Computed values

DFT-r2SCAN gives recoil-free γ-ray resonance absorption by antimony-121 in barium antimonate (BaSb2O6) (Fddd) an isomer shift against InSb (Sb) of 7.70 mm/s, a quadrupole coupling (Sb) of -2.79 mm/s, a field gradient Vzz (Sb) of 6.37 ×10²¹ V/m² and a field gradient's asymmetry (Sb) of 0.76.
DFT-r2SCAN gives the 121Sb Mössbauer spectrum of Hf3Ni4Bi2Sb2 (I-42m) an isomer shift against InSb (Sb) of 2.27 mm/s, a quadrupole coupling (Sb) of -1.84 mm/s, a field gradient Vzz (Sb) of 4.20 ×10²¹ V/m² and a field gradient's asymmetry (Sb) of 0.84.
DFT-r2SCAN gives the 121Sb Mössbauer spectrum of V6AlSb (Pm-3) an isomer shift against InSb (Sb) of 3.27 mm/s and a quadrupole coupling (Sb) of 0.00 mm/s.
r2SCAN+rVV10 gives the 121Sb Mössbauer spectrum of BaAuSb (I41md) an isomer shift against InSb (Sb) of 1.25 mm/s, a quadrupole coupling (Sb) of 11.17 mm/s, a field gradient Vzz (Sb) of -25.5 ×10²¹ V/m² and a field gradient's asymmetry (Sb) of 0.12.
DFT-r2SCAN predicts that recoil-free γ-ray resonance absorption by antimony-121 in La6Mg23Sb (Fm-3m) has an isomer shift against InSb (Sb) of 0.86 mm/s and a quadrupole coupling (Sb) of 0.00 mm/s.
DFT-r2SCAN gives recoil-free γ-ray resonance absorption by antimony-121 in FeHfSbO6 (P42nm) an isomer shift against InSb (Sb) of 8.28 mm/s, a quadrupole coupling (Sb) of 1.86 mm/s, a field gradient Vzz (Sb) of -4.23 ×10²¹ V/m² and a field gradient's asymmetry (Sb) of 0.01.
r2SCAN+rVV10 predicts that the 121Sb Mössbauer spectrum of Cs2Sc2Sb2S (I4/mmm) has an isomer shift against InSb (Sb) of 0.87 mm/s, a quadrupole coupling (Sb) of 1.69 mm/s, a field gradient Vzz (Sb) of -3.86 ×10²¹ V/m² and a field gradient's asymmetry (Sb) of 0.00.
DFT-r2SCAN predicts that recoil-free γ-ray resonance absorption by antimony-121 in Bi2NiSbO8 (Cmmm) has an isomer shift against InSb (Sb) of 7.07 mm/s, a quadrupole coupling (Sb) of 2.98 mm/s, a field gradient Vzz (Sb) of -6.79 ×10²¹ V/m² and a field gradient's asymmetry (Sb) of 0.38.
r2SCAN+rVV10 gives the 121Sb Mössbauer spectrum of KSbS2 (C2/c) an isomer shift against InSb (Sb) of -4.15 mm/s, a quadrupole coupling (Sb) of 11.22 mm/s, a field gradient Vzz (Sb) of -25.6 ×10²¹ V/m² and a field gradient's asymmetry (Sb) of 0.73.
DFT-r2SCAN predicts that the 121Sb Mössbauer spectrum of SbO2F (C2/c) has an isomer shift against InSb (Sb) of 7.85 mm/s, a quadrupole coupling (Sb) of -16.24 mm/s, a field gradient Vzz (Sb) of 37.0 ×10²¹ V/m² and a field gradient's asymmetry (Sb) of 0.05.
r2SCAN+rVV10 gives recoil-free γ-ray resonance absorption by antimony-121 in ordered Ga0.25Al0.75Sb (P-43m) an isomer shift against InSb (Sb) of 1.28 mm/s, a quadrupole coupling (Sb) of -2.84 mm/s, a field gradient Vzz (Sb) of 6.49 ×10²¹ V/m² and a field gradient's asymmetry (Sb) of 0.00.
DFT-r2SCAN gives the 121Sb Mössbauer spectrum of Fe3V2Sb(PO4)6 (R3) an isomer shift against InSb (Sb) of 9.29 mm/s, a quadrupole coupling (Sb) of 0.02 mm/s, a field gradient Vzz (Sb) of -0.055 ×10²¹ V/m² and a field gradient's asymmetry (Sb) of 0.00.
DFT-r2SCAN predicts that recoil-free γ-ray resonance absorption by antimony-121 in CsV2SbO8 (P-3) has an isomer shift against InSb (Sb) of 9.08 mm/s, a quadrupole coupling (Sb) of 0.19 mm/s, a field gradient Vzz (Sb) of -0.44 ×10²¹ V/m² and a field gradient's asymmetry (Sb) of 0.00.
r2SCAN+rVV10 gives recoil-free γ-ray resonance absorption by antimony-121 in TlSb3F18 (P-3) an isomer shift against InSb (Sb) of 9.66 mm/s, a quadrupole coupling (Sb) of -2.25 mm/s, a field gradient Vzz (Sb) of 5.13 ×10²¹ V/m² and a field gradient's asymmetry (Sb) of 0.94.
DFT-r2SCAN predicts that recoil-free γ-ray resonance absorption by antimony-121 in Hf2ZrNi4Bi2Sb2 (I-42m) has an isomer shift against InSb (Sb) of 2.44 mm/s, a quadrupole coupling (Sb) of 2.87 mm/s, a field gradient Vzz (Sb) of -6.55 ×10²¹ V/m² and a field gradient's asymmetry (Sb) of 0.02.
DFT-r2SCAN predicts that recoil-free γ-ray resonance absorption by antimony-121 in MgPt7Sb2P2 (I4/mmm) has an isomer shift against InSb (Sb) of -1.04 mm/s, a quadrupole coupling (Sb) of 4.25 mm/s, a field gradient Vzz (Sb) of -9.69 ×10²¹ V/m² and a field gradient's asymmetry (Sb) of 0.00.
DFT-r2SCAN gives recoil-free γ-ray resonance absorption by antimony-121 in PtCrSbO6 (P42nm) an isomer shift against InSb (Sb) of 7.52 mm/s, a quadrupole coupling (Sb) of -2.50 mm/s, a field gradient Vzz (Sb) of 5.69 ×10²¹ V/m² and a field gradient's asymmetry (Sb) of 0.96.
DFT-r2SCAN gives the 121Sb Mössbauer spectrum of CoSbP (P21/c) an isomer shift against InSb (Sb) of -0.45 mm/s, a quadrupole coupling (Sb) of 4.28 mm/s, a field gradient Vzz (Sb) of -9.76 ×10²¹ V/m² and a field gradient's asymmetry (Sb) of 0.47.
r2SCAN+rVV10 predicts that recoil-free γ-ray resonance absorption by antimony-121 in KSbSiS4 (P21/c) has an isomer shift against InSb (Sb) of -6.73 mm/s, a quadrupole coupling (Sb) of 6.48 mm/s, a field gradient Vzz (Sb) of -14.8 ×10²¹ V/m² and a field gradient's asymmetry (Sb) of 0.09.
DFT-r2SCAN gives recoil-free γ-ray resonance absorption by antimony-121 in Zr2CSb (R-3m) an isomer shift against InSb (Sb) of 0.20 mm/s, a quadrupole coupling (Sb) of 9.43 mm/s, a field gradient Vzz (Sb) of -21.5 ×10²¹ V/m² and a field gradient's asymmetry (Sb) of 0.00.
DFT-r2SCAN gives recoil-free γ-ray resonance absorption by antimony-121 in Pb4ZrSb3O13 (R3m) an isomer shift against InSb (Sb) of 6.88 mm/s, a quadrupole coupling (Sb) of 3.35 mm/s, a field gradient Vzz (Sb) of -7.65 ×10²¹ V/m² and a field gradient's asymmetry (Sb) of 0.25.
r2SCAN+rVV10 gives the 121Sb Mössbauer spectrum of Cs4Rb2SbAs (P-6m2) an isomer shift against InSb (Sb) of 0.85 mm/s, a quadrupole coupling (Sb) of -1.12 mm/s, a field gradient Vzz (Sb) of 2.56 ×10²¹ V/m² and a field gradient's asymmetry (Sb) of 0.00.
r2SCAN+rVV10 gives the 121Sb Mössbauer spectrum of InSbTe3 (P21/m) an isomer shift against InSb (Sb) of -5.62 mm/s, a quadrupole coupling (Sb) of 1.16 mm/s, a field gradient Vzz (Sb) of -2.65 ×10²¹ V/m² and a field gradient's asymmetry (Sb) of 0.59.
DFT-r2SCAN gives recoil-free γ-ray resonance absorption by antimony-121 in V3CSb (Cmcm) an isomer shift against InSb (Sb) of 1.85 mm/s, a quadrupole coupling (Sb) of -7.92 mm/s, a field gradient Vzz (Sb) of 18.1 ×10²¹ V/m² and a field gradient's asymmetry (Sb) of 0.46.
DFT-r2SCAN gives the 121Sb Mössbauer spectrum of LaCdSbO (P4/nmm) an isomer shift against InSb (Sb) of 0.34 mm/s, a quadrupole coupling (Sb) of -4.73 mm/s, a field gradient Vzz (Sb) of 10.8 ×10²¹ V/m² and a field gradient's asymmetry (Sb) of 0.00.
DFT-r2SCAN predicts that recoil-free γ-ray resonance absorption by antimony-121 in SrPd2Sb (R-3m) has an isomer shift against InSb (Sb) of 2.29 mm/s, a quadrupole coupling (Sb) of 0.96 mm/s, a field gradient Vzz (Sb) of -2.20 ×10²¹ V/m² and a field gradient's asymmetry (Sb) of 0.00.
r2SCAN+rVV10 predicts that recoil-free γ-ray resonance absorption by antimony-121 in Cs2KLuSb2 (Ibam) has an isomer shift against InSb (Sb) of 1.24 mm/s, a quadrupole coupling (Sb) of -2.59 mm/s, a field gradient Vzz (Sb) of 5.92 ×10²¹ V/m² and a field gradient's asymmetry (Sb) of 0.29.
r2SCAN+rVV10 gives recoil-free γ-ray resonance absorption by antimony-121 in KTl2Sb (Cmcm) an isomer shift against InSb (Sb) of -1.23 mm/s, a quadrupole coupling (Sb) of 7.95 mm/s, a field gradient Vzz (Sb) of -18.1 ×10²¹ V/m² and a field gradient's asymmetry (Sb) of 0.59.
DFT-r2SCAN gives the 121Sb Mössbauer spectrum of Ti6SiSb2 (P-62m) an isomer shift against InSb (Sb) of 2.25 mm/s, a quadrupole coupling (Sb) of -1.87 mm/s, a field gradient Vzz (Sb) of 4.27 ×10²¹ V/m² and a field gradient's asymmetry (Sb) of 0.00.
DFT-r2SCAN gives recoil-free γ-ray resonance absorption by antimony-121 in Mg14AlSb (Amm2) an isomer shift against InSb (Sb) of -1.14 mm/s, a quadrupole coupling (Sb) of 2.08 mm/s, a field gradient Vzz (Sb) of -4.75 ×10²¹ V/m² and a field gradient's asymmetry (Sb) of 0.54.
r2SCAN+rVV10 predicts that recoil-free γ-ray resonance absorption by antimony-121 in La3SbSe2 (P-3m1) has an isomer shift against InSb (Sb) of 1.17 mm/s, a quadrupole coupling (Sb) of -0.67 mm/s, a field gradient Vzz (Sb) of 1.53 ×10²¹ V/m² and a field gradient's asymmetry (Sb) of 0.00.
DFT-r2SCAN predicts that the 121Sb Mössbauer spectrum of CuPtSbSe3 (P212121) has an isomer shift against InSb (Sb) of -5.22 mm/s, a quadrupole coupling (Sb) of 7.38 mm/s, a field gradient Vzz (Sb) of -16.8 ×10²¹ V/m² and a field gradient's asymmetry (Sb) of 0.68.